Formula; System; Method; Remark; Result
adsorbate-free anatase TiO2(001); etch step ClF3(g) → ClF (near the surface, with no covalent bond to it) + 2 F (each on 1 Ti), with the surface's O-O formed, and Ti-O parted (ClF3 breaking its Cl-F bond), lateral cell area of 1.28 nm²; RPBE//r²SCAN+rVV10; "not checked against measurements; other bonds change too; the surface is metastable, as it has a lower form"; energy change from the separated reactants to the product -2.42 eV
*CH2CHCH2 + *O → *CH2CHCH + *OH on Rh(100); -; RPBE//rev-vdW-DF2; not checked against measurements; energy change of the surface reaction, each species adsorbed on its own -0.15 eV
reaction Zr(MeCp)2* → Zr(MeCp)* + (MeCp)* on Si-terminated ZrSi2(021) (axes c < a < b); -; optB88-vdW//rev-vdW-DF2; this method puts whole depositions too far uphill; energy change of the surface reaction, each species adsorbed on its own -0.28 eV
the reaction CH2NH* → CH2* + NH* on Al/Ru-terminated RuAl(110); -; RPBE//rev-vdW-DF2; not checked against measurements; energy change of the surface reaction, each species adsorbed on its own -0.34 eV
Cl transfer to the surface (SiH3Cl* → SiH3* + Cl*) on the Si-terminated NbSi2(10-12) slab with a preadsorbed I layer of 5.2 atoms nm⁻²; simulation cell of 1.53 nm² in the surface plane; RPBE//rev-vdW-DF2; "not checked against measurements; the layer rearranges into a higher form than its reference, and a lower one may exist; an adsorbed state may be short-lived"; energy change of the surface reaction, each species adsorbed on its own -0.64 eV
the reaction Cu(acac)2* + H* → Cu(acac)* + Hacac* on Al/Cu-terminated θ-CuAl2(101); Hacac: acetylacetone (enol), acac: acetylacetonate; r²SCAN+rVV10//rev-vdW-DF2; this method puts whole depositions too far uphill; energy change of the surface reaction, each species adsorbed on its own 0.61 eV
dissociation of SiClF* into SiCl* and F* on the Si-terminated HfSi(210) surface (lattice parameters b < c < a); -; rev-vdW-DF2; not checked against measurements; energy change of the surface reaction, each species adsorbed on its own -0.23 eV
CH2CCH* dissociating to CH2CC* + H* on Al/Cu-terminated η2-CuAl(001) (b < c < a); -; rev-vdW-DF2; not checked against measurements; energy change of the surface reaction, each species adsorbed on its own 0.57 eV